FeO<sub>6</sub>SbSn in P4<sub>2</sub>nm by r²SCAN+U -> Pugh ratio (K/G) 2.03, longitudinal sound velocity v<sub>L</sub> 7.38 km/s, shear sound velocity 4.02 km/s, Debye velocity 4.48 km/s, θ<sub>Debye</sub> 593 K, lower limit of lattice thermal conductivity 1.7 W m⁻¹ K⁻¹
AgMg<sub>2</sub>Nb<sub>2</sub>O<sub>8</sub> in P-1 by DFT-r2SCAN -> C24 -13.6 GPa, C25 1.4 GPa, C26 8.1 GPa, C34 -19.4 GPa, C35 21.0 GPa, C36 7.9 GPa
Rb<sub>3</sub>PuO<sub>4</sub>(OH)<sub>2</sub>·3H<sub>2</sub>O in C2/c by r²SCAN+U -> local magnetic moment on Pu 0.96 Bohr magnetons
CaMgGe in Pnma by DFT-r2SCAN -> m<sub>e</sub>* along c 0.36 m₀, electron effective mass along b 0.50 m₀, electron effective mass along [100] 1.6 m₀
Ge<sub>2</sub>MnRuY in I-4m2 by DFT-r2SCAN -> volume per atom 17.4 Å³ per atom
Ca2Pd2Pt4P in I4/mmm by DFT-r2SCAN -> electric field gradient V<sub>zz</sub> at Ca -1.03 ×10²¹ V/m², asymmetry parameter η of the Ca EFG tensor 0.00, magnitude of the Ca quadrupole coupling constant 1.01 MHz, highest-frequency Ca NQR line 0.217 MHz, electric field gradient V<sub>zz</sub> at P 1.78 ×10²¹ V/m², asymmetry parameter η of the P EFG tensor 0.00
half-Heusler CoSbTi by r²SCAN shifted to the HSE06 gap -> direct-transition absorption coefficient α(589 nm) 0.00 per μm, maximum theoretical PV efficiency for a 0.5-micrometer-thick absorber (direct absorption only) 7.4 %
Ag<sub>6</sub>AuGe in Amm2 by DFT-r2SCAN -> unscreened intraband plasma energy 5.60 eV, smallest principal value of unscreened ħω_p 4.99 eV, plasmonic quality factor −ε<sub>1</sub>/ε<sub>2</sub> at 633 nm 1.2, α<sub>s</sub> (opaque sample) 23 %, daylight transmission at 10 nm thickness 28 %, width of the energy range where the principal components of Re ε differ in sign 0.00 eV
CsAlF<sub>4</sub>·2H<sub>2</sub>O in C2/c by DFT-r2SCAN -> electron effective mass at 17° from the normal to the ab plane 0.48 m₀, m<sub>e</sub>* at 17° from a 0.51 m₀, electron effective mass along b 0.55 m₀
La<sub>5</sub>Sb<sub>3</sub> in P6<sub>3</sub>/mcm by r²SCAN+rVV10 -> n(La 5d) per atom summed over filled states 2.2, mean energy of the filled lanthanum 5d states measured from the Fermi level -1.69 eV, n(La 4f) per atom summed over filled states 0.1, mean energy of the filled lanthanum 4f states measured from the Fermi level -1.62 eV, n(Sb 5s) per atom summed over filled states 1.5, mean energy of the filled antimony 5s states measured from the Fermi level -9.29 eV
Li2SrPbI6 in R3 by r²SCAN+rVV10 -> calculated smallest direct gap including spin–orbit coupling (SOC) 2.63 eV
RbSe<sub>4</sub>Tl<sub>2</sub>V in I-42m by r²SCAN+rVV10 -> E(VB) − E(VB−1) 0.19 eV
F<sub>6</sub>FrW in C2/c by r²SCAN+U -> n(W 5d) per atom summed over filled states 2.9, occupied W 5d band center relative to the valence band maximum -5.82 eV, n(F 2p) per atom summed over filled states 5.5, occupied F 2p band center relative to the valence band maximum -5.03 eV
F<sub>8</sub>NpPbTl<sub>2</sub> in I-4m2 by DFT-HSE06 -> calculated minimum direct band gap 3.46 eV
AuSnIrS3 in Cmcm by DFT-r2SCAN -> 450 nm reflectance 42 %, 550 nm reflectance 40 %, 633 nm reflectance 39 %, 650 nm reflectance 38 %
C<sub>5</sub>H<sub>10</sub> in P2<sub>1</sub>/c by r²SCAN+rVV10 -> m<sub>e</sub>* 1.30 m₀